First-principles data

| formula | case | method | remark | binding energy of occupied level 22 (counted from the highest, with levels of like energy grouped) [eV] |
|---|---|---|---|---|
| gaseous BF3(thf) | name: trifluoro(tetrahydrofuran)boron | G0W0@ωB97X-D3(BJ)//ωB97X-D3(BJ) | not checked against measurements | 37.3 |